DFT results

- MnNb4Ta3 in P4/mmm: r²SCAN total DOS at the Fermi energy calculated with SOC 1.20 per eV per atom, binding energy per atom relative to free atoms (SOC included) 6.37 eV/atom
- BaAu4Zn2 in I4/mmm: r²SCAN total DOS at the Fermi energy calculated with SOC 0.23 per eV per atom